Q: What does r2SCAN+rVV10 give for a slab model of the orthorhombic Pca21 Hf₀.₅Zr₀.₅O₂ (100) surface (free-standing, 6 cation layers) (polar axis c, Hf and Zr in alternate planes, 1×2 cell, bare, doped with 2 Gd for Hf and 1 O vacancy per 51 Å² cell, dopants in the second cation layer at the face with the lower vacuum level before doping) (remark: not checked against measurements; the doped film is only metastable)?
A: The dopant formation energy with bixbyite Gd₂O₃ as source and monoclinic HfO₂ as sink is 0.563 eV per Gd and the Δ(ΔE_vac) on doping (higher minus lower vacuum-level face of the undoped film) is 0.39 eV.